{"compound": "zinc-blende GaAs", "space_group": "F-43m, No. 216", "system": "complex of Si at the Ga position and the Ga vacancy, global-minimum configuration found for each charge state", "method": "HSE06", "relaxation volume for q = -1, EF at the VBM [Å^3]": -18.0, "relaxation volume in charge state -1 with the Fermi level at the conduction band minimum [Å^3]": -36.7, "minimum dE_f/dε over defect orientations for biaxial tensile strain in the (001) plane, q = -1, EF at the VBM [meV/%]": 83, "largest (most positive) strain derivative of the formation energy among defect orientations, (001) biaxial tension, charge state -1, Fermi level at the valence band maximum [meV/%]": 104, "strain derivative of the defect formation energy for uniaxial stress along [110] (tensile strain positive), charge state -1, EF at the VBM, minimum over defect orientations [meV/%]": 16, "max. dE_f/dε over orientations (uniaxial stress ∥ [110], tensile ε > 0, q = -1, EF = E_VBM) [meV/%]": 71}
{"compound": "HfN", "space_group": "Fm-3m, No. 225", "system": "In at the N position", "method": "PBEsol on r2SCAN geometries", "remark": "not checked against measurements", "dissolution energy of In with bulk In and N₂ as reference states [eV]": 11.04}
{"compound": "α-Al₂O₃", "system": "complex of Ge at the Al position and Mg at the Al position, global-minimum configuration found for each charge state", "method": "r2SCAN", "remark": "the pair may not be bound; not checked against measurements", "relaxation volume for q = -2, EF at the VBM [Å^3]": 17.3, "relaxation volume in charge state -2 with the Fermi level at the conduction band minimum [Å^3]": 1.4, "change in formation energy per unit tensile biaxial strain in the (001) plane for charge state -2 with the Fermi level at the valence band maximum [meV/%]": -695, "strain derivative of the defect formation energy for uniaxial stress along [100] (tensile strain positive), charge state -2, EF at the VBM, minimum over defect orientations [meV/%]": -270, "max. dE_f/dε over orientations (uniaxial stress ∥ [100], tensile ε > 0, q = -2, EF = E_VBM) [meV/%]": -229}
{"compound": "TEGa adsorbed on the pristine Pd(111) surface", "system": "undissociated, 0.95 molecules/nm²", "method": "vdW-DF2", "remark": "the same calculation in r2SCAN+rVV10 missed its lab check; at best metastable, as a reacted form is lower in r2SCAN+rVV10", "E_slab+ads − E_slab − E_ads,free [eV]": -0.93}
{"compound": "gaseous InEtCl", "system": "name: chloro(ethyl)indium", "method": "binary-encounter-Bethe (BEB) theory on G0W0 levels//ωB97X-D3(BJ)", "remark": "not checked against measurements", "Maxwell-averaged electron ionisation rate coefficient ⟨σv⟩ at Te = 2 eV [m³/s]": 6e-16, "Maxwell-averaged electron ionisation rate coefficient ⟨σv⟩ at Te = 3 eV [m³/s]": 4.1e-15, "Maxwell-averaged electron ionisation rate coefficient ⟨σv⟩ at Te = 5 eV [m³/s]": 2.3e-14, "Maxwell-averaged electron ionisation rate coefficient ⟨σv⟩ at Te = 10 eV [m³/s]": 1.1e-13}
{"compound": "hydroxylated monoclinic ZrO2(-111), with 4.5 bridging OH per nm²", "system": "C atom (in C2H6Ga; bonded to 3 H and Ga; one of 2 alike) of the adsorbed product of the step O-H* + GaMe3 → O-GaMe2* + CH4, coverage 0.75 per nm²", "method": "r2SCAN on r2SCAN+rVV10 geometries", "remark": "the product may have lower forms", "C Bader charge (ground state) [e]": -0.49, "Bader charge on core-ionised C, counting the hole's positive charge [e]": -1.24, "screening electrons gained by the adsorbate with the core hole (Bader count, which overstates charge transfer)": 0.17, "spread of the C 1s initial-state shifts across like atoms (highest minus lowest) [eV]": 0.06}
{"compound": "cubic AlP", "system": "Mg interstitial, charge state +2", "method": "PBEsol", "separation between the magnesium atom and each of its 4 nearest phosphorus atoms [Å]": 2.42, "radial force constant kr between Mg and each of its 4 nearest P neighbours [eV/Å²]": 5.2, "separation between the magnesium atom and each of its 6 nearest aluminum atoms [Å]": 2.87, "radial force constant kr between Mg and each of its 6 nearest Al neighbours [eV/Å²]": 2.3}
{"compound": "bare W(110) surface", "system": "C atom (in C2H4; bonded to 2 H and C, and to 3 W of the surface) of the adsorbed product of the step Et* → CH2=CH2* + H* (earlier: Et is adsorbed alone), adsorbed at an areal density of 0.88/nm²", "method": "r2SCAN+rVV10", "remark": "the product may have lower forms", "shortest C-H bond distance [Å]": 1.10, "max. C-H bond distance [Å]": 1.16, "carbon–carbon bond length [Å]": 1.51, "shortest C–W bond length to the surface [Å]": 2.34, "length of the longest bond from carbon to surface tungsten [Å]": 2.46, "z coordinate relative to the highest non-hydrogen atom of the slab without adsorbate [Å]": 1.8}
{"compound": "gaseous SiCpCl2", "system": "name: dichloro(cyclopentadienyl)silicon", "method": "G0W0@ωB97X-D3(BJ)//ωB97X-D3(BJ)", "remark": "not checked against measurements", "binding energy of occupied level 25, counted from the highest, with levels of like energy grouped [eV]": 26.9}
{"compound": "amorphous In-Ga-Zn oxide (In:Ga:Zn = 4:2:3)", "system": "Ga atom (neighbours O at 1.84, 1.86 and 1.90 Å; nearest metal Zn at 3.14 Å; 1.94 Å from the defect) with the most spin in its sphere at an O vacancy holding one H (charge 0; as H on metal; the missing O was bonded to 1 In, 1 Ga and 2 Zn; nearest metals Zn at 1.8 Å, Ga at 1.9 Å, Zn at 2.1 Å, In at 2.6 Å and Zn at 3.3 Å)", "method": "LAK on r2SCAN geometries", "remark": "a learned potential made the glass; it may ionize in a larger cell; this form is never the stable one in HSE06", "spin-up minus spin-down s-electron count in the atomic PAW sphere [electrons]": 0.126, "α minus β p-electron population in the atom's PAW sphere [electrons]": 0.092, "d-orbital spin population in the atom's PAW sphere [electrons]": 0.006}
{"compound": "hydroxylated monoclinic HfO2(-111), with 2.3 terminal OH and 2.3 bridging OH per nm²", "system": "band of the Hf-N stretch of NH bonded to C and Hf (mixed with the skeletal bend at CH bonded to two C; bend of NH bonded to C and Hf; the higher in wavenumber of 2 such; one mode per cell) at the reacting site after the step OH* + aniline → NHPh* + H2O, 1.3 nm² cell", "method": "rev-vdW-DF2", "remark": "such values missed their lab check in r2SCAN+rVV10; the product may have lower forms", "harmonic frequency [cm^-1]": 581}
{"compound": "interstitial Ag in amorphous Al₃O₃N", "system": "q = +2, average of the lowest-energy sites of the cells", "method": "r2SCAN", "remark": "this method missed its lab check; a learned potential made the glass; charge or spin leaves the guest in some cells", "nearest-neighbour distance from Ag [Å]": 2.13}
{"compound": "N on O's site with added H near the interface of amorphous SiO2 on amorphous InGaZnO4 (model 2)", "system": "3.5 Å into the amorphous InGaZnO4 from interface 2", "method": "r2SCAN", "remark": "one site in one model; this method missed its lab check", "N-H bond length, charge state 0 [Å]": 1.018, "nitrogen–hydrogen harmonic stretching wavenumber, charge state 0 [cm^-1]": 3465, "fundamental N-H stretch frequency (anharmonic), charge state 0 [cm^-1]": 3317, "harmonic N-D stretch wavenumber at charge state 0 [cm^-1]": 2532, "anharmonic N–D stretching-mode wavenumber (q = 0) [cm^-1]": 2452}
{"compound": "Fe on Ga's site with added H near the interface of Al2O3 on GaN(0001)", "system": "3.4 Å into the GaN from interface 1, the Ga face, (0001), of GaN against Al2O3", "method": "HSE06", "remark": "one site in one model; not checked against measurements", "binding energy (positive if bound) relative to interstitial H 5.1 Å into the GaN, Fermi level at mid-gap of GaN [eV]": 0.39, "binding energy of H (positive for bound) referenced to the H interstitial 5.1 Å deep in GaN, EF at the conduction-band minimum of GaN [eV]": 0.77}
{"compound": "rutile GeO₂", "space_group": "P4₂/mnm, No. 136", "system": "Pd at the Ge position, spin-polarized, total moment 0 μB at charge state 0 and 1 μB at charge state -1", "method": "DD-r2SCAN", "remark": "such values missed their lab check", "relaxation energy in charge state 0, from the equilibrium geometry of charge state -1 [eV]": 1.10, "electron–phonon coupling strength (Huang–Rhys factor) in charge state 0, from the geometry of charge state -1": 15, "effective phonon energy at charge 0, 0/-1 configuration coordinate [meV]": 67, "relaxation energy in charge state -1, from the equilibrium geometry of charge state 0 [eV]": 1.17, "electron–phonon coupling strength (Huang–Rhys factor) in charge state -1, from the geometry of charge state 0": 16, "effective phonon energy at charge -1, 0/-1 configuration coordinate [meV]": 68}
{"compound": "a-SiO₂ (4.1 OH/nm²)", "system": "reaction O-H* + O-Ta(NtBu)(NMe2)2* → (O)2Ta(NtBu)(NMe2)* + HNMe2 (later ligand exchange; following O-H* + Ta(NtBu)(NMe2)3 → O-Ta(NtBu)(NMe2)2* + HNMe2; the grafted Ta is bonded to one O of the surface), periodic cell with a 1.45 nm² cross section", "method": "r2SCAN+rVV10", "remark": "one patch of a glass that a learned potential made; charges from the smooth valence density", "atoms-in-molecules (Bader) charge on the reacting oxygen in the activated complex [e]": -1.54, "atoms-in-molecules (Bader) charge on the reacting hydrogen in the activated complex [e]": 0.59, "atoms-in-molecules (Bader) charge on the reacting tantalum in the activated complex [e]": 2.45, "atoms-in-molecules (Bader) charge on the reacting nitrogen in the activated complex [e]": -1.31}